Computed values

| crystal | symmetry | theory | remark | energy of mixing from IrSn and IrPb in the P63/mmc structure [meV/atom] |
|---|---|---|---|---|
| Ir<sub>3</sub>SnPb<sub>2</sub> | No. 155 | WC | doubtful: it includes the strain energy of another functional's geometry | 2.181 |